First-principles data

Compound & System & Method & Remark & Apparent activation energy relative to the gas-phase reactant [eV] \\
\hline
RuH$_{2}$(PF$_{3}$)$_{4}$(ads) → RuH$_{2}$(PF$_{3}$)$_{3}$(ads) + PF$_{3}$(ads) on RuAl(100) with Al termination & - & RPBE//rev-vdW-DF2 & only an estimate, as no saddle converged & 0.69 \\
bond-breaking step NH$_{3}$* → NH$_{2}$* + H* on fluorine-precovered molybdenum (110), 10.7 F nm⁻² & in-plane cell area 1.12 nm² & rev-vdW-DF2 & this method missed its lab check on clean surfaces' barriers; the layer has a lower arrangement that the search missed; the barrier may be too high, as the path starts above the reactants' lowest state; any barrier to entering the layer is left out & -0.36 \\
surface dissociation step SiI$_{4}$* + * → SiI$_{3}$* + I* on Ni/Si-terminated NiSi(111) & - & RPBE//rev-vdW-DF2 & the saddle is mainly another motion than the bond's breaking & 0.37 \\
surface dissociation step AlF$_{2}$I* + * → AlF$_{2}$* + I* on Al/Ni-terminated NiAl(110) & - & rev-vdW-DF2 & this method missed its lab check & -1.93 \\
the reaction AlH3(N(CH3)3)* → AlH2(N(CH3)3)* + H* on Al-terminated θ-CuAl2(001) precovered with 8.2 Cl per nm² & 1.46 nm² cell & r2SCAN+rVV10//rev-vdW-DF2 & the same calculation in rev-vdW-DF2 missed its lab check on clean surfaces' barriers; the saddle has no imaginary mode on a rigid slab; the surface itself rearranges; the layer rearranges into a higher form than its reference, and a lower one may exist; any barrier to entering the layer is left out & -1.60 \\
the reaction Al(CH3)Cl2* → Al(CH3)Cl* + Cl* on Co(0001) & - & r2SCAN+rVV10//rev-vdW-DF2 & the same calculation in rev-vdW-DF2 missed its lab check; an earlier saddle may be higher; a reactant or product has no intact minimum; further bonds break past the saddle & -2.05 \\
reaction HBr* → Br* + H* on Si-terminated ZrSi2(021) (axes c < a < b) & - & RPBE//rev-vdW-DF2 & the saddle is mainly another motion than the bond's breaking & 0.22 \\
SiH(CH$_{3}$)$_{3}$* → SiH(CH$_{3}$)$_{2}$* + CH$_{3}$* on Ru(0001) precovered with 11.8 Si atoms/nm² & in-plane cell area 1.02 nm² & r2SCAN+rVV10//rev-vdW-DF2 & the same calculation in rev-vdW-DF2 missed its lab check on clean surfaces' barriers; the barrier may be too high, as the path starts above the reactants' lowest state; counts from the reactant's rearranged layer; the top may be too high, as its layer is in a higher form than the reactant's & 0.79 \\